Simulation summary

bare cubic TaN(100), distorted, reaction Hf(NMe2)4 → Hf(NMe2)3* + NMe2* (Hf(NMe2)4 = tetrakis(dimethylamido)hafnium), 1.54 nm² cell by rev-vdW-DF2//r2SCAN+rVV10 (remark: r2SCAN+rVV10 missed its lab check on barriers; a structure isn't fully relaxed; includes a rearrangement of the surface; its electronic state is in doubt; the ideal slab's distortion is peculiar to this cell) → activation energy from the adsorbed state 0.91 eV
(NH₂ + H)/Si(100)-(2×1) (1 NH₂ and 1 H per dimer, all NH₂ on the same side of the row), reaction Si-H* + HfCl4 → Si-HfCl3* + HCl, 1.18 nm² periodic slab, gas held at 10 Pa by transition-state theory on optB88-vdW//r2SCAN+rVV10 (remark: r2SCAN+rVV10 missed its lab check on sticking probabilities; with estimated vibrations) → log k (base 10, k in s⁻¹) for the surface reaction from the adsorbed state at 250 °C -5.5
clean (0001) surface of ruthenium in comparison with amorphous SiO₂ bearing 4.1 OH per square nanometer, initial uptake of Si(NCO)4 with no inhibitor, precursor partial pressure 10 Pa by transition-state theory on optB88-vdW//r2SCAN+rVV10 (no better than guessing on published processes) (remark: r2SCAN+rVV10 missed its lab check on sticking probabilities; first steps on ideal surfaces, not a film's selectivity; one patch of a glass that a learned potential made; the reference surface relaxed to a lower form; the slab has a lower form; this approach missed its lab check on selectivity; uptake on Ru(0001) may be too high) → log10 uptake rate on Ru(0001) minus log10 uptake rate on SiO₂ at 150 °C 9.3
bare W(110), reaction Hf(MeCp)2Me2 → C14H19Hf* + H* (by C-H scission; Hf(MeCp)2Me2 = dimethylbis(methylcyclopentadienyl)hafnium) at a full inhibitor layer of butanethiol (bound by BuSH → C4H9S* + ½ H2; 6.1 per nm²), less one molecule per cell,, 1.48 nm² cell, gas at 10 Pa by transition-state theory on rev-vdW-DF2//r2SCAN+rVV10 (remark: not checked against measurements; the reference layer relaxed to a lower form; with estimated vibrations) → Arrhenius activation energy of the reaction from the adsorbed state at 250 °C 2.18 eV, log k (base 10, k in s⁻¹) for the surface reaction from the adsorbed state at 250 °C -9.6, log10 of the reactive sticking probability at 250 °C -23.5